DFT results

r2SCAN predicts that Na on Nb's site in NbSi2 in P6222 (remark: not checked against measurements) has a defect formation energy of dissolved Na, chemical potentials fixed by bulk Na and bulk Nb of 4.26 eV. r2SCAN gives the lithium interstitial (Li_i) in Ni3Si in Pm-3m (remark: not checked against measurements) a Li defect formation energy (reference: elemental bulk Li) of 3.71 eV.